{"formula": "IrAl", "sg": "Pm-3m", "case": "unsupported 0.64-nm-thick nanosheet with (110) faces, made, 3 layers of atoms, upper face decorated with ordered nitrogen adatoms (7.9 nm⁻²), J ∥ [001], T = 300 K", "xc": "PBEsol on rescaled r²SCAN geometries", "remark": "not checked against measurements", "ballistic conductance per unit width [G₀/nm]": 7.96, "ballistic conductance per unit cross-sectional area [×10¹⁵ S/m²]": 0.972, "ballistic conductance per unit area relative to bulk": 2.84, "bulk-normalized conductivity (CRTA, same τ as bulk)": 1.97, "ballistic conductance normalized to the clean-film value in the same crystallographic direction": 0.899}
{"formula": "amorphous Si3N4 with 4.3 NH2 and 4.3 NH per nm²", "case": "reaction N-[C6H12BO2]* + MoO2Cl2 → N-MoOCl2(O[C6H12BO2])* at a full inhibitor layer of pinacolborane (bound by HBpin + H* → BC6H12O2* + H2; 1.7 per nm²), 1.16 nm² cell", "xc": "optB88-vdW//r²SCAN+rVV10", "remark": "not checked against measurements; its edge-sharing tetrahedra may be unusually reactive; one patch of a glass that a learned potential made; the slab has a lower form", "TS energy relative to separated reactants [eV]": 0.52, "energy barrier with respect to the adsorbed state [eV]": 1.40, "reaction energy to the adsorbed products, relative to the separated reactants [eV]": -0.72}
{"formula": "F2 adsorbed on Si(100)-(2×1), with one H on each dimer atom", "case": "coverage 0.85 per nm², reacted: split into 2 × F (on Si), 1 F-F bond opened", "xc": "rev-vdW-DF2//r²SCAN+rVV10", "remark": "not checked against measurements", "reactive adsorption energy relative to the gas-phase molecule (negative = exothermic) [eV]": -7.84}
{"formula": "cyclo[C(CH2CH3)(O)CHCHCHCH](ad) → C5H4Et(ad) + O(ad) on cobalt (0001)", "xc": "harmonic transition-state theory on optB88-vdW//rev-vdW-DF2", "remark": "the same calculation in rev-vdW-DF2 missed its lab check on barriers", "log10 of the rate constant of the forward reaction in s⁻¹ at 200 °C": 10.3, "log10 of the rate constant of the forward reaction in s⁻¹ at 300 °C": 10.8, "log10 of the rate constant of the forward reaction in s⁻¹ at 400 °C": 11.2, "log10 kb (s⁻¹ per site, unit coverages) at 300 °C": 0.4}
{"formula": "4H-SiC(0001):H (1 H per top Si)", "case": "etch step (*C)3SiH + F2(g) → (*C)2SiHF + *CF (F2 breaking the Si-C back bond), in-plane cell area of 0.98 nm²", "xc": "r²SCAN+rVV10", "remark": "a ligand bridges two atoms, which the equation doesn't show; on the hexagonally stacked one of this polytype's two terraces", "position of the slab's highest occupied electronic level after the step and loss of any gaseous product (vacuum level set to zero) [eV]": -6.30, "lowest unoccupied orbital energy ε_LUMO of the slab relative to E_vac (post-step, any volatile product removed) [eV]": -3.52, "change in perpendicular dipole moment per cell from the starting surface to the end of the step (positive towards the vacuum, any evolved gas removed) [e Å]": -0.09}
{"formula": "Sb", "sg": "Pm-3m", "case": "r2SCAN structure", "xc": "LAK + Boltzmann transport with a constant mean free path", "remark": "not checked against measurements; without dispersion, so weakly bound layers or chains may lie too far apart; the lattice has imaginary phonons at 295 K in one or more functionals", "transverse orbital magnetoresistance Δρ/ρ at Bλ = 100 T nm (averaged over three axes) [%]": 0.82, "transverse orbital magnetoresistance Δρ/ρ at Bλ = 1000 T nm (averaged over three axes) [%]": 22, "longitudinal orbital magnetoresistance Δρ/ρ at Bℓ = 100 T nm, averaged over three axes [%]": 0.14, "longitudinal orbital magnetoresistance Δρ/ρ at Bℓ = 1000 T nm, averaged over three axes [%]": 3.2}
{"formula": "oxygen vacancy in amorphous In–Ga–O (In:Ga = 1:2)", "case": "180-atom supercell, sample 7", "xc": "HISS + transition-state theory with r²SCAN prefactors", "remark": "a learned potential made the glass; not checked against measurements", "activation energy of the defect's diffusivity at charge +2, 100 to 400 °C [eV]": 2.62, "log10 of the Arrhenius prefactor of the diffusivity in cm²/s for charge +2 between 100 and 400 °C": 0.3}
{"formula": "production of SH⁻ plus Sb(SH) by dissociative attachment of a free electron to vapor-phase Sb(SH)2", "xc": "ωB97M-V//ωB97X-D3(BJ)", "remark": "not checked against measurements", "thermodynamic threshold energy at 0 K [eV]": 0.18}